Within r²SCAN on r²SCAN+rVV10 geometries, the reaction Si-N + H2O → Si-OH + H-N of one molecule with one Si-N bond in hydrogenated amorphous silicon nitride (SiN:H) with 20% H (modelled as Si44N62H26) (at one 1.79 Å bond picked for a low transition state and for a low product, with the attacked Si bonded to 1 H and 3 N, and the leaving N to 1 H and 2 Si at angles of 109° and 136° to the bond) (remark: not checked against measurements; the glass is a bond-switching model; includes a lasting rearrangement of the glass) is found to have an energy of the molecule beside the bond before it reacts (relative to the free gas and the empty glass) of -0.50 eV.
Within PBE0-D3(BJ) on r²SCAN+rVV10 geometries, the reaction Si-O + H2O → Si-OH + H-O of one molecule with one Si-O bond in compacted SiO2 glass (at one 1.61 Å bond picked as typical, with the attacked Si bonded to 4 O, and the leaving O to 2 Si at an angle of 143° to the bond) (remark: not checked against measurements; the glass is a bond-switching model; other bonds change too) is found to have an energy of the molecule beside the bond before it reacts (relative to the free gas and the empty glass) of 0.47 eV.
Within rev-vdW-DF2 on r²SCAN+rVV10 geometries, the reaction Si-Si + NH3 → Si-NH2 + H-Si of one molecule with one Si-Si bond in H12Si108 model of a-Si:H with 10% H (at one 2.45 Å bond picked for a low product, with the attacked Si bonded to 1 H and 3 Si, and the leaving Si to 4 Si at angles of 109°, 119° and 122° to the bond) (remark: not checked against measurements; a learned potential made the glass; other bonds change too; some cells of the glass have a lower form; the energy may include a settling of the glass) is found to have an energy of the molecule beside the bond before it reacts (relative to the free gas and the empty glass) of -1.57 eV.
Within PBE0-D3(BJ) on r²SCAN+rVV10 geometries, the reaction Si-CH3 + H2O → Si-OH + CH4 of one molecule with one Si-CH3 bond in non-crystalline SiC hydrogenated to 42 at.% H (cell formula Si40C44H60) (at one 1.85 Å bond picked for a low transition state, with the attacked Si bonded to 4 C, and the leaving C to 3 H and 1 Si at angles of 105°, 111° and 116° to the bond) (remark: not checked against measurements; the glass is a bond-switching model) is found to have an energy of the molecule beside the bond before it reacts (relative to the free gas and the empty glass) of -0.45 eV.
Within r²SCAN on r²SCAN+rVV10 geometries, the reaction Zn-O + H2O → Zn-OH + H-O of one molecule with one Zn-O bond in a-InGaZnO4 (at one 1.89 Å bond picked as typical, with the attacked Zn bonded to 4 O, and the leaving O to 2 Ga and 1 Zn at angles of 114° and 128° to the bond) (remark: not checked against measurements; a learned potential made the glass; other bonds change too; the search is unsure in glasses with a metal) is found to have an energy of the molecule beside the bond before it reacts (relative to the free gas and the empty glass) of 0.11 eV.
The reaction Si-O + NH3 → Si-NH2 + H-O of one molecule with one Si-O bond in 7 at.% F-doped silica glass (SiOF) modeled as Si36F8O68 (at one 1.63 Å bond picked for a low transition state and for a low product, with the attacked Si bonded to 4 O, and the leaving O to 2 Si at an angle of 123° to the bond) was studied in r²SCAN+rVV10 (remark: not checked against measurements; the glass is a bond-switching model; other bonds change too), where its energy of the molecule beside the bond before it reacts (relative to the free gas and the empty glass) equals -0.47 eV.
The reaction Si-CH3 + H2O → Si-OH + CH4 of one molecule with one Si-CH3 bond in amorphous SiCN:H with a hydrogen content of 39 at.% (simulation cell Si36N22C28H54) (at one 1.87 Å bond picked as typical, with the attacked Si bonded to 1 H and 3 C, and the leaving C to 3 H and 1 Si at angles of 105°, 113° and 114° to the bond) was studied in rev-vdW-DF2 on r²SCAN+rVV10 geometries (remark: not checked against measurements; the glass is a bond-switching model), where its energy of the molecule beside the bond before it reacts (relative to the free gas and the empty glass) equals -0.41 eV.
Within r²SCAN on r²SCAN+rVV10 geometries, the reaction Si-O + H2O → Si-OH + H-O of one molecule with one Si-O bond in organosilica glass (SiCOH) with equimolar CH3 and Si (model composition Si22C22O33H66) (at one 1.63 Å bond picked as typical, with the attacked Si bonded to 3 O and 1 C, and the leaving O to 2 Si at an angle of 130° to the bond) (remark: not checked against measurements; the glass is a bond-switching model) is found to have an energy of the molecule beside the bond before it reacts (relative to the free gas and the empty glass) of -0.29 eV.
The reaction Si-O + H2O → Si-OH + H-O of one molecule with one Si-O bond in amorphous organosilicate dielectric (SiCOH) averaging 0.67 methyl groups per silicon atom (simulated as Si27C18O45H54) (at one 1.62 Å bond picked as typical, with the attacked Si bonded to 3 O and 1 C, and the leaving O to 2 Si at an angle of 150° to the bond) was studied in r²SCAN on r²SCAN+rVV10 geometries (remark: not checked against measurements; the glass is a bond-switching model), where its energy of the molecule beside the bond before it reacts (relative to the free gas and the empty glass) equals -0.16 eV.
The reaction Si-C + H2O → Si-OH + H-C of one molecule with one Si-C bond in amorphous SiCN:H with a hydrogen content of 21 at.% (simulation cell Si46N32C26H28) (at one 1.9 Å bond picked as typical, with the attacked Si bonded to 2 N and 2 C, and the leaving C to 2 H and 2 Si at angles of 107°, 110° and 112° to the bond) was studied in r²SCAN on r²SCAN+rVV10 geometries (remark: not checked against measurements; the glass is a bond-switching model; other bonds change too; this glass's gap and easiest reactions may be those of defects), where its energy of the molecule beside the bond before it reacts (relative to the free gas and the empty glass) equals 1.10 eV.
The reaction Si-C + NH3 → Si-NH2 + H-C of one molecule with one Si-C bond in SiOCN (amorphous, 11 at% H, model formula Si40O40N18C10H14) (at one 1.98 Å bond picked for a low transition state and for a low product, with the attacked Si bonded to 2 O, 1 N and 1 C, and the leaving C to 2 H and 2 Si at angles of 97°, 109° and 140° to the bond) was studied in r²SCAN+rVV10 (remark: not checked against measurements; the glass is a bond-switching model; other bonds change too), where its energy of the molecule beside the bond before it reacts (relative to the free gas and the empty glass) equals -0.39 eV.
The reaction Sc-O + H2O → Sc-OH + H-O of one molecule with one Sc-O bond in a-Sc2O3 (at one 2.02 Å bond picked for a low transition state, with the attacked Sc bonded to 6 O, and the leaving O to 3 Sc at angles of 98° and 123° to the bond) was studied in r²SCAN on r²SCAN+rVV10 geometries (remark: not checked against measurements; a learned potential made the glass; other bonds change too; the search is unsure in glasses with a metal), where its energy of the molecule beside the bond before it reacts (relative to the free gas and the empty glass) equals 0.08 eV.